| Formula | Symmetry | Functional | net spin moment [μB per atom] |
|---|---|---|---|
| K3NbO5 | Pnma | r²SCAN | 0.00 |